Calculated properties

According to hybrid DFT (HSE06), rhombohedral Al3 N8 V3 [#166] has a computed band gap of 1.18 eV.
At the DFT-PBEsol level, cubic Cr1 Eu1 Hf1 K1 O6 [#216] shows a computed band gap of 0.00 eV.
According to PBEsol0, monoclinic Al1 Ga4 N6 Sc1 [#8] (-3.6% axial strain in the [001] direction) has a computed band gap of 4.38 eV.
At the r2SCAN+D3(BJ) level, orthorhombic Mo1 S8 Ta2 Ti1 [#25] (-0.5% (010) biaxial strain) shows a computed band gap of 0.00 eV.
According to DFT-PBE, ScGe2InTe5 [P3m1] (+1% biaxial strain in the (0001) plane, other dimensions held) has a computed band gap of 0.00 eV.
Experimentally, AlAs (F-43m) has a band gap of 2.16 eV (approximate). According to HSE06@PBE, wurtzite AlAs [P63mc] has a computed band gap of 2.37 eV.
According to DFT-PBE, monoclinic Cd4 Pb3 Sr4 Te3 [#8] (-3% (001) biaxial strain) has a computed band gap of 0.00 eV.
Experiment gives La2O3 (P-3m1) a band gap of 5.8 eV (hexagonal). At the PBEsol0 level, hexagonal lanthana shows a computed band gap of 6.03 eV.
At the PBE+D3(BJ) level, Al4AsPS3 [P-6m2] shows a computed band gap of 0.00 eV.
Experimentally, MnO (Fm-3m) has a band gap of 3.7 eV. At the RPBE+U level, tetragonal manganese(II) oxide [#131] (remark: not the ground state) shows a computed band gap of 0.00 eV.
According to DFT (LDA), Ge3Si11 [R3m] (-0.5% uniaxial strain along [0001]) has a computed band gap of 0.23 eV.
At the DFT-PBEsol level, TiHf2NbC4 [C2/m] (+1.6% biaxial strain in the (100) plane, other dimensions held) shows a computed band gap of 0.00 eV.